BaCaMgGa [F-43m] by r2SCAN meta-GGA => mean atoms-in-molecules (AIM) charge on Ba 0.93 e, mean atoms-in-molecules (AIM) charge on Ca 1.28 e, mean atoms-in-molecules (AIM) charge on Mg -0.52 e, mean atoms-in-molecules (AIM) charge on Ga -1.68 e
BaC2S2O6F6 [C2/c] by r2SCAN+rVV10 => mean atoms-in-molecules (AIM) charge on Ba 1.75 e, mean atoms-in-molecules (AIM) charge on C 1.88 e, mean atoms-in-molecules (AIM) charge on S 3.45 e, mean atoms-in-molecules (AIM) charge on O -1.41 e, mean atoms-in-molecules (AIM) charge on F -0.66 e
TaNb2S6 [C2/m] by r2SCAN+rVV10 => mean atoms-in-molecules (AIM) charge on Ta 2.10 e, mean atoms-in-molecules (AIM) charge on Nb 1.76 e, mean atoms-in-molecules (AIM) charge on S -0.94 e
Y2RhIr [P4/mmm] by r2SCAN meta-GGA => mean atoms-in-molecules (AIM) charge on Y 1.65 e, mean atoms-in-molecules (AIM) charge on Rh -1.45 e, mean atoms-in-molecules (AIM) charge on Ir -1.86 e
Ba3AuO [C2/m] by r2SCAN+rVV10 => mean atoms-in-molecules (AIM) charge on Ba 1.12 e, mean atoms-in-molecules (AIM) charge on Au -1.87 e, mean atoms-in-molecules (AIM) charge on O -1.49 e
ZrAu6In [Pmm2] by r2SCAN meta-GGA => mean atoms-in-molecules (AIM) charge on Zr 1.86 e, mean atoms-in-molecules (AIM) charge on Au -0.48 e, mean atoms-in-molecules (AIM) charge on In 1.00 e
NaEuGa4 [P-6m2] by r2SCAN meta-GGA => mean atoms-in-molecules (AIM) charge on Na 0.80 e, mean atoms-in-molecules (AIM) charge on Eu 1.24 e, mean atoms-in-molecules (AIM) charge on Ga -0.51 e
LaCu9Zn2 [I41/amd] by r2SCAN meta-GGA => mean atoms-in-molecules (AIM) charge on La 1.57 e, mean atoms-in-molecules (AIM) charge on Cu -0.19 e, mean atoms-in-molecules (AIM) charge on Zn 0.07 e
LaScPd2Zn2 [P-3m1] by r2SCAN meta-GGA => mean atoms-in-molecules (AIM) charge on La 1.50 e, mean atoms-in-molecules (AIM) charge on Sc 1.56 e, mean atoms-in-molecules (AIM) charge on Pd -1.29 e, mean atoms-in-molecules (AIM) charge on Zn -0.24 e
LiEuPS4 [I41/acd] by r2SCAN meta-GGA => mean atoms-in-molecules (AIM) charge on Li 0.88 e, mean atoms-in-molecules (AIM) charge on Eu 1.56 e, mean atoms-in-molecules (AIM) charge on P 1.51 e, mean atoms-in-molecules (AIM) charge on S -0.99 e
Y3RhAu [P21/c] by r2SCAN meta-GGA => mean atoms-in-molecules (AIM) charge on Y 1.51 e, mean atoms-in-molecules (AIM) charge on Rh -2.30 e, mean atoms-in-molecules (AIM) charge on Au -2.22 e
Ni2Rh2GeSi [Pmc21] by r2SCAN meta-GGA => mean atoms-in-molecules (AIM) charge on Ni -0.16 e, mean atoms-in-molecules (AIM) charge on Rh -0.36 e, mean atoms-in-molecules (AIM) charge on Ge 0.29 e, mean atoms-in-molecules (AIM) charge on Si 0.75 e